Simulation summary

ordered Hg₀.₄Cd₀.₄Zn₀.₂Te (space group I-4m2)
functional: r²SCAN+rVV10
mean atomic volume: 33.4 Å^3/atom

Na3ErI6 (space group C2)
functional: hybrid DFT (HSE06)
remark: 4f levels left out
calculated smallest direct band-gap energy E_g,dir: 4.46 eV
calculated band-gap energy (incl. SOC): 4.04 eV

ZrS₂ (space group P-3m1), temperature: 300
functional: Boltzmann equation in PET-MAD, on a structure that the potential relaxed and DFT didn't
MLIP-BTE fraction of phonon thermal conductivity arising from intermode tunneling at 300 K: 0.90 %
fraction of the scattering of heat-carrying phonons arising from four-phonon (4ph) processes at 300 K in a Boltzmann transport calculation with a machine learning interatomic potential (MLIP): 7.9 %
phonon mean free path at which the normalized cumulative κ_L reaches 0.5 (BTE with an MLFF, T = 300 K): 46.6 nm
phonon thermal conductivity along a at 300 K from the BTE with MLIP force constants: 15.29 W/(m K)
b-axis lattice thermal conductivity at 300 K (machine-learned interatomic potential, phonon BTE): 15.29 W/(m K)
κ_L,c(300 K) from MLIP + phonon BTE: 1.07 W/(m K)
experiment: thermal conductivity = 2.22 W/(m K)

Ca₂YbO₃ (space group P-3m1)
functional: hybrid DFT (HSE06)
calculated smallest direct band-gap energy E_g,dir: 1.22 eV

CuMg₅O₆ (space group C2/m)
functional: r²SCAN+U
mass per unit volume: 4.16 g/cm^3
E_hull (compound itself excluded from the hull): 30 meV/atom

SiSeS (space group P2₁/c)
functional: B3LYP
total (electronic + ionic) dielectric constant: 3.3

SnNb₂O₆ (space group C2/c)
functional: DFT (r2SCAN)
ε_∞ (r2SCAN): 6.22

Y₂Te₅ (space group Cmcm)
functional: HSE06+D3
remark: without scattering by electrons; metallic, and in good metals electrons carry most of the heat; the lattice part leaves out scattering by electrons, so may be too high
lattice thermal conductivity κ_a at 300 K (Boltzmann transport, HSE06 hybrid functional): 5.51 W/(m K)
lattice thermal conductivity along the b axis at 300 K from the Boltzmann transport equation with HSE06: 1.30 W/(m K)
phonon thermal conductivity along c at 300 K from Boltzmann transport calculations with the HSE06 hybrid functional: 5.64 W/(m K)
κ_L along the highest-κ_L direction (BTE, HSE06, 300 K): 5.64 W/(m K)
average isotopically pure lattice thermal conductivity at 300 K (BTE, HSE06): 4.25 W/(m K)

Y₂GeCl₂ (space group R-3m)
functional: r²SCAN+D4
formation energy: -1.95 eV atom⁻¹

Mg2Si5N8 (space group Cc), (310) surface
functional: DFT (r2SCAN)
γ_surf: 2.31 J/m2

CaO₂ (space group I4/mmm)
functional: DFT (r2SCAN)
calculated E_gap: 3.63 eV

LaRu₂P₂ (space group I4/mmm)
functional: DFT (r2SCAN)
mean atomic volume: 17.8 Å^3/atom